DFT results

1. RbK3(SeO3)2 in P-3: r2SCAN+rVV10 ΔE_f -1.64 eV/atom
2. ZnBeSi2N4 in Pc: r2SCAN ΔE_f -1.15 eV/atom
3. YZnPO in R-3m: r2SCAN+rVV10 ΔE_f -2.11 eV/atom
4. LaMo2Si2C in P4/mmm: r2SCAN ΔE_f -0.51 eV/atom